First-principles data

rhombohedral lithium tantalate (R3c), LiNbO3-type structure, in uniaxial strain normal to (0001), lateral lattice held by r2SCAN (remark: on a k-mesh that may miss the band edges) → calculated bandgap under a tensile strain of 0% 4.34 eV, calculated bandgap under a tensile strain of 1.2% 4.29 eV, calculated bandgap under a tensile strain of 3% 4.22 eV, calculated bandgap under a tensile strain of 6% 4.18 eV, calculated bandgap under a tensile strain of 9% 4.20 eV
H impurity at the coincidence interface of (111)-oriented Cu and (0001)-oriented Ru, one solute atom per 0.72 nm², matched at 13:12 surface cells, rotated by 16.1°, Ru strained by -2.7% and -2.7% by PBEsol (remark: the same calculation in r2SCAN missed its lab check; an idealized interface, with no sites tried inside the Ru; the conductor would break within itself first) → change in Griffith work of interfacial separation per solute atom (Rice-Wang, negative if embrittling), solute on the copper fracture surface -0.32 eV
tetragonal copper dialuminide (I4/mcm), F<sub>i</sub>, most stable site, F next to 2 Al, F taken from HF with release of H2 by r2SCAN+rVV10 on rescaled r2SCAN geometries (remark: not checked against measurements) → heat of solution without zero-point correction -0.40 eV, E<sub>sol</sub> incl. r2SCAN ZPE -0.46 eV
dried amorphous SiO2, with strained, exposed Si and 1.4 free OH per nm², reaction [C6H6N]* + Ru(tmm)(CO)3 → [C6H6N]Ru(tmm)(CO)2* + CO (Ru(tmm)(CO)3 = tricarbonyl(trimethylenemethane)ruthenium) at a full inhibitor layer of aniline (bound by aniline → C6H6N* + H*; 1.4 per nm²), less one molecule per cell,, 1.45 nm² cell by rev-vdW-DF2//r2SCAN+rVV10 (remark: not checked against measurements; one patch of a glass that a learned potential made; the slab has a lower form) → ΔE<sub>rxn</sub> (separated reactants → adsorbed products) 1.38 eV
TiCl<sub>4</sub>/Ni(100), clean surface, coverage 1.04 per nm², intact by r2SCAN+rVV10 (remark: this method missed its lab check) → adsorption energy E<sub>ads</sub> (negative = exothermic) -3.58 eV
orthorhombic CuGeTi (Pnma), axes b < a < c by r2SCAN → a-axis lattice constant 6.265 Å, b 3.796 Å, unit-cell edge length c 7.248 Å
K atom inserted into amorphous La<sub>2</sub>O<sub>3</sub>, charge +1, mean over cells' lowest sites by r2SCAN (remark: this method missed its lab check; a learned potential made the glass) → nearest-neighbor distance of K 2.50 Å
bare (001) surface of C54-TiSi<sub>2</sub>, O atom (in CO; bonded to C, and to Ti of the surface) of reacted CoCp(CO)2 (split into C5H5Co (on Si and Ti), CO (on Ti) and CO (on Si and Ti)), coverage 0.64 per nm² by RPBE ΔSCF on r2SCAN+rVV10 geometries (remark: not checked against measurements; the thin slab distorts; the surface is metastable, as it has a lower form; other products may be lower) → core-level O 1s binding-energy shift (relative to O bonded to C in gaseous CoCp(CO)2, after adding the adsorbate-free surface's work function) -4.61 eV
the reaction CH2C(O)CHCO* + O* → CHC(O)CHCO* + OH* on Co(0001) by harmonic transition-state theory on r2SCAN+rVV10//rev-vdW-DF2 (remark: the same calculation in rev-vdW-DF2 missed its lab check on barriers) → log10 of the forward rate constant in s⁻¹ at 200 °C, per site at unit coverages -1.7, log10 of the forward rate constant in s⁻¹ at 300 °C, per site at unit coverages 0.9, log10 of the forward rate constant in s⁻¹ at 400 °C, per site at unit coverages 2.7, log10 of the reverse rate coefficient in s⁻¹ per surface site at 300 °C, for unit coverages of the reacting species 6.3
bare Ir(111) surface, intact adsorbed aniline, coverage 0.98 per nm² by r2SCAN on r2SCAN+rVV10 geometries → work function with the adsorbate present 3.81 eV
hexagonal AlCTi<sub>2</sub> (P6<sub>3</sub>/mmc), H<sub>i</sub>, most stable site, H taken from H2 gas by PBEsol on rescaled r2SCAN geometries (remark: not checked against measurements) → heat of solution without zero-point correction -0.45 eV, E<sub>sol</sub> incl. r2SCAN ZPE -0.34 eV
isolated neutral He–Sn atom pair, lowest electronic state found by scalar-relativistic r2SCAN → energy of the HOMO with the atoms 0.35 Å apart -6.28 eV, energy of the HOMO with the atoms 0.4 Å apart -6.30 eV, energy of the HOMO with the atoms 0.45 Å apart -6.33 eV, energy of the HOMO with the atoms 0.5 Å apart -6.32 eV, energy of the HOMO with the atoms 0.6 Å apart -6.15 eV, energy of the HOMO with the atoms 0.7 Å apart -5.82 eV